Task: estimate the GGA-PBEsol result for the (100) facet of mercury thallium chloride (HgTlCl) (No. 129) (8.7-Å-thick slab).
Answer: ionization potential 5.2 eV

Q: What does N12-SX give for the (100) surface of HgZn2SSe2 (I-4m2) (8.0 Å film)?
A: The ionization potential is 5.7 eV.

Task: estimate the r2SCAN meta-GGA result for a (11-20)-oriented HgAsP surface (No. 156) (5.2-Å-thick slab).
Answer: ionization potential 4.8 eV

Task: estimate the r2SCAN meta-GGA result for a (101)-oriented Sc3GeN surface (No. 127) (3.5-Å-thick slab).
Answer: ionization potential 2.8 eV

Task: estimate the DFT-LDA result for the (110) facet of Ba2MgBi2 intermetallic (No. 36) (9.6-Å-thick slab).
Answer: ionization potential 2.5 eV

Q: What does GGA-PBEsol give for the (110) facet of cadmium germanium nitride (CdGeN2) (No. 122) (3.5-Å-thick slab)?
A: The ionization potential is 5.5 eV.

Task: estimate the GGA-PBEsol result for the (100) surface of TiSi2C3 (Imm2) (9.4 Å film).
Answer: ionization potential 4.7 eV

Task: estimate the HSE06 hybrid DFT result for a (001)-oriented FePSe surface (No. 14) (10.6-Å-thick slab).
Answer: ionization potential 5.7 eV

Q: What does GGA-PBEsol give for a (100)-oriented Pb7S2Se2Te3 surface (No. 2) (8.9-Å-thick slab)?
A: The ionization potential is 4.6 eV.

Task: estimate the GGA-PBEsol result for a free-standing 2D crystal of GaSF (remark: doubtful).
Answer: ionization potential 7.0 eV

Q: What does DFT-LDA give for a (100)-oriented ordered CdS0.8Se0.2 surface (No. 82) (4.6-Å-thick slab)?
A: The ionization potential is 6.0 eV.

Q: What does DFT-LDA give for the (010) surface of Rb2PdO2 (Immm) (6.1 Å film)?
A: The ionization potential is 1.2 eV.

Task: estimate the HSE06+D3 result for a free-standing 2D crystal of ordered MoSe1.5Te0.5 (No. 10) (2-layer stack).
Answer: ionization potential 5.0 eV

Task: estimate the r2SCAN meta-GGA result for a neutral arsenic vacancy (VAs) in a sheet of SiAsS (36-atom supercell).
Answer: ionization potential 5.1 eV

Task: estimate the HSE06 hybrid DFT result for substitutional tin on the antimony site (SnSb) in a sheet of BiSbSeTe2 (1 in every 7 substituted) (remark: doubtful).
Answer: ionization potential 5.3 eV

Q: What does r2SCAN meta-GGA give for a (11-20)-oriented ordered AlAs0.6Sb0.4 surface (No. 160) (4.1-Å-thick slab)?
A: The ionization potential is 5.7 eV.